First-principles data

Task: estimate the MACE-MPA-0 (machine-learned potential) result for rutile SnO2 [P42/mnm] (-3% uniaxial strain along [001], other dimensions held).
Answer: total energy per atom referenced to zero strain 13.25 meV per atom and tension-positive uniaxial stress -11.63 GPa

Q: What does r2SCAN+D3(BJ) give for monoclinic RbNaMgO₂ [C2/c] (ε_biax = +3% in the (001) plane, all other strains zero)?
A: The total energy per atom referenced to zero strain is 10.98 meV per atom and the average in-plane stress (tensile positive) is 3.486 GPa.

Task: estimate the MACE-MPA-0+D3(BJ) (machine-learned potential) result for trigonal GaSiO₃ [P3̄1m] (sheared by +1.5% between the [0001] and [112̄0] axes).
Answer: total energy per atom referenced to zero strain 0.261 meV per atom and tangential stress 0.482 GPa

Q: What does SevenNet-0 (machine-learned potential) give for tetragonal Co₂Ni₃Ag [P4/mmm] (ε_biax = +1.5% in the (001) plane, all other strains zero)?
A: The total energy per atom referenced to zero strain is 6.403 meV per atom and the average in-plane stress (tensile positive) is 5.414 GPa.

Task: estimate the optPBE-vdW result for orthorhombic CsCuSe [Cmcm] (uniaxial strain ∥ [100]: +2.4%, transverse dimensions constant).
Answer: total energy per atom referenced to zero strain 1.227 meV per atom and tension-positive uniaxial stress 0.485 GPa

Q: What does MACE-MPA-0 (machine-learned potential) give for cubic Mn₃ZnC [Pm3̄m] (ε_biax = +2.4% in the (110) plane, all other strains zero)?
A: The total energy per atom referenced to zero strain is 14.38 meV per atom and the average in-plane stress (tensile positive) is 7.862 GPa.

Task: estimate the N12 result for MgHg4STe4 [I-4m2] (+1.5% biaxial strain in the (001) plane, other dimensions held).
Answer: total energy per atom referenced to zero strain 3.484 meV per atom and average in-plane stress (tensile positive) 1.192 GPa

Task: estimate the PBEsol+D3(BJ) result for orthorhombic BaLaAgS₃ [Cmcm] (uniaxial strain ∥ [001]: +3%).
Answer: total energy per atom referenced to zero strain 5.457 meV per atom and tension-positive uniaxial stress 2.459 GPa

Task: estimate the MACE-MPA-0 (machine-learned potential) result for NiAs-type BaO [P6₃/mmc] ((112̄0)-plane biaxial strain: -2%).
Answer: total energy per atom referenced to zero strain 6.512 meV per atom and average in-plane stress (tensile positive) -2.412 GPa

Task: estimate the DFT (r2SCAN) result for orthorhombic BaSi₂ ((010)-plane biaxial strain: -0.8%).
Answer: total energy per atom referenced to zero strain 0.766 meV per atom and average in-plane stress (tensile positive) -0.546 GPa

Q: What does r2SCAN+D3(BJ) give for FrAgCu2Se2 [C2/m] (+1% biaxial strain in the (010) plane)?
A: The total energy per atom referenced to zero strain is 0.681 meV per atom and the average in-plane stress (tensile positive) is 0.344 GPa.

Q: What does DFT (PBEsol) give for stannite Cu₂HgSnSe₄ [I4̄2m] (sheared by +1.5% between the [001] and [110] axes)?
A: The total energy per atom referenced to zero strain is 0.514 meV per atom and the tangential stress is 0.450 GPa.

Task: estimate the hybrid DFT (HSE06) result for rhombohedral NaFeS₃ [R3̄] ((0001)-plane biaxial strain: -2%).
Answer: total energy per atom referenced to zero strain 6.820 meV per atom and average in-plane stress (tensile positive) -2.950 GPa

Task: estimate the DFT (r2SCAN) result for Rb2ZrCl2I4 [C2/m] (+1.5% biaxial strain in the (001) plane, other dimensions held).
Answer: total energy per atom referenced to zero strain 1.614 meV per atom and average in-plane stress (tensile positive) 0.419 GPa

Task: estimate the rMS-RPBEl result for KBe2BO3F2 [R32] (-2.25% biaxial strain in the (10-10) plane, other dimensions held).
Answer: total energy per atom referenced to zero strain 6.447 meV per atom and average in-plane stress (tensile positive) -3.183 GPa

Task: estimate the PET-MAD-S 1.6 (machine-learned potential) result for rock-salt TiC [Fm-3m] (+2% uniaxial strain along [111], other dimensions held).
Answer: total energy per atom referenced to zero strain 5.877 meV per atom and tension-positive uniaxial stress 9.247 GPa

Q: What does GFN1-xTB (tight binding) give for tetragonal ordered In₀.₂₅Ga₀.₇₅N [P4̄m2] (uniaxial strain ∥ [100]: +1.5%)?
A: The total energy per atom referenced to zero strain is 1.219 meV per atom and the tension-positive uniaxial stress is 1.850 GPa.

Task: estimate the DFT (r2SCAN) result for tetragonal BeGaAlTe₄ [I4̄] ((001)-plane biaxial strain: -0.8%).
Answer: total energy per atom referenced to zero strain 0.801 meV per atom and average in-plane stress (tensile positive) -0.560 GPa

Task: estimate the DFT (r2SCAN) result for trigonal In₄N₃As [P3m1] (uniaxial strain ∥ [0001]: -1.2%).
Answer: total energy per atom referenced to zero strain 1.051 meV per atom and tension-positive uniaxial stress -1.638 GPa

Q: What does BEEF-vdW give for zinc-blende HgTe ((001)-plane biaxial strain: -1.5%)?
A: The total energy per atom referenced to zero strain is 1.546 meV per atom and the average in-plane stress (tensile positive) is -0.448 GPa.

Task: estimate the DFT (r2SCAN) result for monoclinic HgTl₂PbBr₄ [C2/m] ((010)-plane biaxial strain: -0.75%).
Answer: total energy per atom referenced to zero strain 0.285 meV per atom and average in-plane stress (tensile positive) -0.180 GPa

Task: estimate the PET-OMat-S (machine-learned potential) result for orthorhombic GeO₂ [Ima2] (uniaxial strain ∥ [100]: -2%).
Answer: total energy per atom referenced to zero strain 1.006 meV per atom and tension-positive uniaxial stress -0.755 GPa

Task: estimate the DFT (r2SCAN) result for rhombohedral ordered Si₀.₅Ge₀.₁₂₅Sn₀.₃₇₅ [R3m] ((0001)-plane biaxial strain: +2%) (remark: doubtful).
Answer: total energy per atom referenced to zero strain 7.784 meV per atom

Q: What does rigid-ion Morse (force field) give for tetragonal Mg₂ZnO₃ [I4/mmm] (uniaxial strain ∥ [001]: -0.8%)?
A: The total energy per atom referenced to zero strain is 0.472 meV per atom and the tension-positive uniaxial stress is -2.054 GPa.